Relaxed structures from a DFT study of Hg on Si's site in SiGe (F-43m); an ordered alloy

They can include metastable forms, forms that only their symmetry keeps from distorting, and reference structures, such as a clean host or a free molecule. Many lattices were held, and may come from another functional. Learned potentials proposed many of the starting structures, and made any amorphous part.

A supercell with the defect (108 Ge, 1 Hg and 107 Si atoms, charge +1, net moment 3 μB), relaxed in HSE06:
216
Lattice="-0.0001 0 -16.6403 16.6402 0 0.0001 0 -16.6402 0" pbc="T T T"
Ge 13.843 -13.842 -16.634
Ge -0.001 -11.091 -16.639
Ge 11.085 -11.085 -16.634
Ge 2.775 -8.324 -16.639
Ge 8.325 -8.325 -16.635
Ge 5.569 -5.57 -16.635
Ge 8.324 -2.775 -16.639
Ge 16.533 -16.532 -16.523
Ge 2.881 -2.881 -16.532
Si 12.477 -15.253 -15.253
Si 4.163 -12.476 -15.251
Si 9.706 -12.478 -15.251
Si 15.253 -12.477 -15.252
Si 1.387 -9.707 -15.251
Si 6.934 -9.706 -15.252
Si 12.478 -9.706 -15.251
Si 4.16 -6.936 -15.254
Si 9.706 -6.934 -15.252
Si 15.25 -6.939 -15.25
Si 6.936 -4.16 -15.254
Si 12.477 -4.162 -15.251
Si 9.707 -1.387 -15.252
Si 6.938 -15.25 -15.25
Si 1.396 -15.223 -15.222
Si 1.376 -4.187 -15.227
Si 4.186 -1.376 -15.227
Si 15.225 -1.395 -15.223
Ge 5.546 -13.867 -13.867
Ge 11.091 -13.864 -13.864
Ge 2.774 -11.091 -13.864
Ge 8.32 -11.092 -13.865
Ge 13.864 -11.091 -13.864
Ge -0.001 -8.323 -13.865
Ge 5.549 -8.321 -13.865
Ge 11.092 -8.319 -13.865
Ge 8.321 -5.549 -13.865
Ge 13.867 -5.546 -13.868
Ge 0 -2.771 -13.852
Ge 11.091 -2.775 -13.865
Ge 2.771 0 -13.85
Ge 8.323 0.001 -13.865
Ge 13.843 -16.633 -13.842
Ge 16.633 -13.842 -13.842
Ge 2.778 -5.57 -13.844
Ge 5.57 -2.778 -13.844
Si 4.163 -15.25 -12.475
Si 9.707 -15.252 -12.479
Si 15.254 -15.254 -12.475
Si 1.391 -12.464 -12.464
Si 6.934 -12.479 -12.48
Si 12.48 -12.48 -12.479
Si 4.162 -9.706 -12.479
Si 9.707 -9.706 -12.479
Si 15.252 -9.707 -12.478
Si 1.381 -6.947 -12.466
Si 6.933 -6.933 -12.48
Si 12.479 -6.934 -12.48
Si 4.16 -4.16 -12.477
Si 9.706 -4.162 -12.48
Si 15.25 -4.163 -12.475
Si 1.386 -1.387 -12.468
Si 6.947 -1.381 -12.467
Si 12.464 -1.392 -12.465
Ge 11.086 -16.634 -11.084
Ge 2.774 -13.865 -11.091
Ge 8.32 -13.865 -11.094
Ge 13.864 -13.864 -11.09
Ge 5.549 -11.092 -11.094
Ge 11.092 -11.093 -11.092
Ge 16.634 -11.085 -11.083
Ge 2.778 -8.325 -11.088
Ge 8.321 -8.32 -11.093
Ge 13.865 -8.32 -11.094
Ge -0.001 -5.549 -11.091
Ge 5.549 -5.549 -11.092
Ge 11.092 -5.549 -11.095
Ge 2.775 -2.775 -11.089
Ge 8.325 -2.778 -11.089
Ge 13.865 -2.774 -11.091
Ge -0.001 0.001 -11.086
Ge 5.549 0 -11.091
Si 1.387 -15.251 -9.705
Si 6.935 -15.252 -9.707
Si 12.48 -15.252 -9.705
Si 4.162 -12.479 -9.707
Si 9.707 -12.481 -9.706
Si 15.252 -12.48 -9.705
Si 1.388 -9.706 -9.707
Si 6.934 -9.706 -9.707
Si 12.48 -9.707 -9.706
Si 4.162 -6.934 -9.707
Si 9.706 -6.934 -9.707
Si 15.252 -6.935 -9.707
Si 1.387 -4.162 -9.706
Si 6.934 -4.162 -9.708
Si 12.478 -4.162 -9.707
Si 4.162 -1.387 -9.706
Si 9.706 -1.388 -9.708
Si 15.251 -1.387 -9.706
Ge 8.33 -16.634 -8.328
Ge -0.001 -13.866 -8.321
Ge 5.55 -13.864 -8.323
Ge 11.095 -13.865 -8.318
Ge 2.779 -11.086 -8.328
Ge 8.322 -11.092 -8.321
Ge 13.865 -11.095 -8.319
Ge 5.549 -8.319 -8.321
Ge 11.092 -8.322 -8.322
Ge 16.634 -8.331 -8.328
Ge 2.774 -5.549 -8.322
Ge 8.319 -5.549 -8.322
Ge 13.864 -5.55 -8.323
Ge -0.001 -2.775 -8.323
Ge 5.549 -2.775 -8.323
Ge 11.085 -2.779 -8.328
Ge 2.775 0.001 -8.323
Ge 13.866 0 -8.321
Si 4.161 -15.253 -6.937
Si 9.708 -15.252 -6.934
Si 15.253 -15.253 -6.934
Si 1.382 -12.465 -6.948
Si 6.934 -12.48 -6.934
Si 12.481 -12.481 -6.932
Si 4.162 -9.706 -6.935
Si 9.707 -9.707 -6.933
Si 15.252 -9.709 -6.934
Si 1.391 -6.95 -6.949
Si 6.934 -6.934 -6.934
Si 12.48 -6.934 -6.934
Si 4.162 -4.163 -6.937
Si 9.706 -4.162 -6.935
Si 15.252 -4.161 -6.937
Si 1.386 -1.386 -6.94
Si 6.949 -1.391 -6.949
Si 12.465 -1.383 -6.948
Ge 5.572 -16.633 -5.571
Ge 2.78 -13.842 -5.571
Ge 5.55 -11.09 -5.55
Ge 13.863 -8.324 -5.55
Ge 16.633 -5.572 -5.571
Ge 2.772 -2.772 -5.558
Ge 13.842 -2.779 -5.571
Ge 0.004 -0.004 -5.55
Ge 8.323 -13.864 -5.55
Ge 13.869 -13.869 -5.545
Ge -0.001 -11.093 -5.548
Ge 11.095 -11.095 -5.549
Ge 2.774 -8.323 -5.549
Ge 8.32 -8.32 -5.549
Ge 5.546 -5.546 -5.546
Ge 11.09 -5.55 -5.55
Ge 8.323 -2.775 -5.549
Ge 11.093 0 -5.548
Si 6.938 -15.253 -4.16
Si 12.48 -15.253 -4.16
Si 1.385 -15.228 -4.184
Si 4.161 -12.476 -4.161
Si 9.708 -12.48 -4.162
Si 15.253 -12.48 -4.16
Si 1.388 -9.708 -4.162
Si 6.935 -9.707 -4.162
Si 12.479 -9.709 -4.162
Si 4.164 -6.939 -4.164
Si 9.706 -6.935 -4.162
Si 15.253 -6.939 -4.16
Si 1.395 -4.192 -4.19
Si 6.938 -4.163 -4.163
Si 12.476 -4.161 -4.161
Si 4.19 -1.395 -4.189
Si 9.708 -1.387 -4.162
Si 15.229 -1.385 -4.185
Ge 2.892 -16.532 -2.88
Ge 16.533 -2.892 -2.881
Ge 0.004 -13.861 -2.769
Ge 11.093 -13.866 -2.774
Ge 5.572 -13.842 -2.78
Ge 2.775 -11.091 -2.775
Ge 8.33 -11.085 -2.779
Ge 13.866 -11.093 -2.774
Ge -0.002 -8.328 -2.775
Ge 5.549 -8.323 -2.774
Ge 11.085 -8.33 -2.779
Ge 2.771 -5.564 -2.773
Ge 13.842 -5.572 -2.78
Ge 8.322 -5.549 -2.773
Ge 5.562 -2.771 -2.773
Ge 11.091 -2.775 -2.775
Ge 8.327 0.001 -2.774
Ge 13.863 -0.004 -2.769
Si 9.708 -15.251 -1.386
Si 4.191 -15.223 -1.377
Si 15.229 -15.228 -1.388
Si 1.386 -12.472 -1.387
Si 6.95 -12.464 -1.382
Si 12.465 -12.465 -1.391
Si 4.162 -9.707 -1.386
Si 9.706 -9.706 -1.386
Si 15.251 -9.708 -1.386
Si 1.386 -6.946 -1.387
Si 6.947 -6.947 -1.392
Si 12.464 -6.949 -1.382
Si 4.186 -4.187 -1.397
Si 9.707 -4.162 -1.386
Si 15.224 -4.192 -1.379
Hg 1.38 -1.381 -1.393
Si 6.945 -1.386 -1.387
Si 12.474 -1.387 -1.387
Ge 2.772 -13.854 -0.002
Ge 8.323 -13.865 0.001
Ge 5.549 -11.091 0.001
Ge 13.864 -8.323 0.001
Ge 0 -5.564 -0.003
Ge 11.091 -5.549 0.001
Ge 13.856 -2.772 -0.002
Ge 5.563 0 -0.002
Ge 11.091 0.001 0.002

A supercell with the defect (108 Ge, 1 Hg and 107 Si atoms, charge +1, net moment 1 μB), relaxed in HSE06:
216
Lattice="-0.0001 0 -16.6403 16.6402 0 0.0001 0 -16.6402 0" pbc="T T T"
Ge 11.083 -16.638 -16.638
Ge 16.488 -16.548 -16.592
Ge 11.083 -11.084 -16.637
Ge 2.78 -8.32 -16.634
Ge 8.332 -8.339 -16.633
Ge 13.872 -8.319 -16.638
Ge 5.59 -5.587 -16.629
Ge 0.027 -5.54 -16.629
Ge 11.088 -5.549 -16.637
Ge 8.32 -2.779 -16.634
Ge 13.846 -2.765 -16.633
Ge 5.537 -0.027 -16.638
Ge 2.882 -2.884 -16.532
Si 1.389 -15.271 -15.26
Si 6.927 -15.262 -15.257
Si 12.475 -15.253 -15.255
Si 4.156 -12.489 -15.258
Si 9.704 -12.481 -15.254
Si 15.253 -12.481 -15.259
Si 1.388 -9.707 -15.254
Si 6.935 -9.716 -15.251
Si 12.482 -9.707 -15.253
Si 15.26 -6.928 -15.253
Si 9.704 -1.389 -15.251
Si 4.17 -6.943 -15.243
Si 9.71 -6.943 -15.248
Si 1.424 -4.202 -15.203
Si 6.947 -4.172 -15.242
Si 12.472 -4.165 -15.247
Si 4.209 -1.425 -15.204
Si 15.229 -1.394 -15.225
Ge 5.541 -13.877 -13.873
Ge 11.087 -13.865 -13.866
Ge 16.631 -13.87 -13.867
Ge 2.772 -11.098 -13.871
Ge 8.319 -11.098 -13.865
Ge 13.867 -11.092 -13.867
Ge 0.004 -8.319 -13.866
Ge 5.551 -8.334 -13.862
Ge 11.097 -8.323 -13.864
Ge 8.331 -5.559 -13.858
Ge 13.87 -5.545 -13.868
Ge 0.019 -2.78 -13.871
Ge 11.087 -2.775 -13.863
Ge 2.775 -0.027 -13.876
Ge 8.316 -0.004 -13.866
Ge 13.841 -16.635 -13.844
Ge 2.784 -5.587 -13.824
Ge 5.589 -2.787 -13.824
Si 4.156 -15.262 -12.487
Si 9.703 -15.254 -12.482
Si 15.253 -15.257 -12.477
Si 1.39 -12.481 -12.481
Si 6.932 -12.485 -12.482
Si 12.48 -12.479 -12.483
Si 4.162 -9.716 -12.479
Si 9.708 -9.709 -12.479
Si 15.255 -9.705 -12.483
Si 1.39 -6.959 -12.455
Si 6.936 -6.941 -12.477
Si 12.484 -6.934 -12.479
Si 4.172 -4.172 -12.467
Si 9.71 -4.166 -12.474
Si 15.258 -4.16 -12.482
Si 1.389 -1.392 -12.475
Si 6.959 -1.391 -12.454
Si 12.465 -1.393 -12.467
Ge 11.082 -16.635 -11.09
Ge 2.774 -13.871 -11.099
Ge 8.317 -13.868 -11.096
Ge 13.863 -13.861 -11.096
Ge 5.548 -11.099 -11.095
Ge 11.092 -11.093 -11.094
Ge 16.636 -11.091 -11.097
Ge 2.78 -8.339 -11.081
Ge 8.322 -8.323 -11.092
Ge 13.869 -8.32 -11.095
Ge 5.556 -5.559 -11.083
Ge 0.003 -5.549 -11.095
Ge 11.098 -5.55 -11.092
Ge 2.779 -2.779 -11.093
Ge 8.336 -2.782 -11.077
Ge 13.869 -2.775 -11.095
Ge 0.001 -0.002 -11.094
Ge 5.547 -0.004 -11.097
Si 1.385 -15.251 -9.71
Si 6.931 -15.254 -9.71
Si 12.475 -15.248 -9.713
Si 4.16 -12.481 -9.709
Si 9.706 -12.48 -9.708
Si 15.25 -12.474 -9.712
Si 1.388 -9.708 -9.704
Si 6.935 -9.709 -9.706
Si 12.482 -9.705 -9.707
Si 4.166 -6.943 -9.704
Si 9.709 -6.934 -9.704
Si 15.256 -6.932 -9.707
Si 1.389 -4.162 -9.709
Si 6.94 -4.166 -9.703
Si 12.483 -4.16 -9.706
Si 4.162 -1.389 -9.709
Si 9.71 -1.387 -9.704
Si 15.251 -1.385 -9.71
Ge 2.775 -16.638 -8.331
Ge 8.323 -16.636 -8.331
Ge 13.859 -16.634 -8.336
Ge 5.547 -13.865 -8.326
Ge 11.091 -13.863 -8.322
Ge 16.637 -13.857 -8.335
Ge 2.777 -11.085 -8.33
Ge 8.319 -11.093 -8.321
Ge 13.865 -11.089 -8.321
Ge 5.55 -8.323 -8.316
Ge 11.094 -8.319 -8.32
Ge 16.638 -8.318 -8.319
Ge 2.777 -5.549 -8.326
Ge 8.322 -5.55 -8.316
Ge 13.867 -5.548 -8.322
Ge 0.001 -2.772 -8.331
Ge 5.551 -2.776 -8.326
Ge 11.086 -2.778 -8.327
Si 15.242 -15.24 -6.952
Si 1.378 -12.459 -6.956
Si 12.46 -1.372 -6.954
Si 4.158 -15.253 -6.938
Si 9.7 -15.249 -6.939
Si 6.93 -12.48 -6.934
Si 12.478 -12.475 -6.935
Si 4.16 -9.707 -6.931
Si 9.707 -9.705 -6.932
Si 15.254 -9.701 -6.932
Si 1.398 -6.932 -6.933
Si 6.935 -6.934 -6.93
Si 12.483 -6.929 -6.931
Si 4.167 -4.165 -6.941
Si 9.708 -4.16 -6.931
Si 15.256 -4.151 -6.935
Si 1.386 -1.382 -6.946
Si 6.947 -1.393 -6.949
Ge 5.569 -16.635 -5.572
Ge 11.078 -16.634 -5.555
Ge 16.633 -16.626 -5.58
Ge 8.318 -13.861 -5.551
Ge 13.862 -13.861 -5.551
Ge 2.773 -13.832 -5.586
Ge 2.78 -2.765 -5.568
Ge 13.83 -2.773 -5.584
Ge -0.002 -11.086 -5.55
Ge 5.546 -11.093 -5.547
Ge 11.093 -11.089 -5.548
Ge 2.776 -8.319 -5.541
Ge 8.319 -8.32 -5.545
Ge 13.867 -8.313 -5.547
Ge 5.546 -5.545 -5.543
Ge 11.092 -5.548 -5.547
Ge 16.636 -5.544 -5.55
Ge 8.318 -2.775 -5.545
Si 6.936 -15.257 -4.161
Si 1.368 -15.207 -4.212
Si 12.461 -15.24 -4.171
Si 4.155 -12.481 -4.16
Si 9.701 -12.474 -4.163
Si 15.247 -12.47 -4.167
Si 1.387 -9.706 -4.16
Si 6.93 -9.705 -4.158
Si 12.482 -9.701 -4.16
Si 4.16 -6.929 -4.154
Si 9.707 -6.932 -4.157
Si 15.263 -6.928 -4.15
Si 6.932 -4.16 -4.156
Si 12.478 -4.15 -4.157
Si 1.415 -4.149 -4.155
Si 4.188 -1.394 -4.184
Si 9.704 -1.385 -4.162
Si 15.201 -1.347 -4.213
Ge 2.821 -16.549 -2.925
Ge 16.502 -2.821 -2.911
Ge 13.833 -16.626 -2.78
Ge 5.546 -13.871 -2.782
Ge 11.079 -13.857 -2.776
Ge 16.632 -13.85 -2.781
Ge 2.773 -11.091 -2.773
Ge 8.317 -11.091 -2.777
Ge 13.864 -11.086 -2.775
Ge 0.005 -8.321 -2.768
Ge 5.547 -8.319 -2.769
Ge 11.094 -8.318 -2.776
Ge 8.318 -5.549 -2.77
Ge 13.864 -5.544 -2.777
Ge 5.543 -2.78 -2.754
Ge 11.082 -2.772 -2.772
Ge 8.32 -0.002 -2.772
Ge 2.785 -5.54 -2.746
Si 4.153 -15.271 -1.384
Si 9.704 -15.251 -1.388
Si 15.201 -15.206 -1.405
Si 1.382 -12.476 -1.391
Si 6.932 -12.481 -1.383
Si 12.458 -12.459 -1.395
Si 4.16 -9.707 -1.385
Si 9.709 -9.708 -1.385
Si 15.253 -9.706 -1.386
Si 6.958 -6.959 -1.383
Si 1.392 -6.936 -1.381
Si 12.48 -6.932 -1.375
Si 9.705 -4.162 -1.384
Si 15.259 -4.149 -1.359
Si 6.938 -1.392 -1.385
Si 12.468 -1.382 -1.388
Si 4.211 -4.202 -1.35
Hg 1.45 -1.425 -1.321
Ge 2.759 -13.875 -0.014
Ge 8.315 -13.871 0
Ge 13.827 -13.832 0.001
Ge 0 -11.091 -0.001
Ge 5.543 -11.098 -0.001
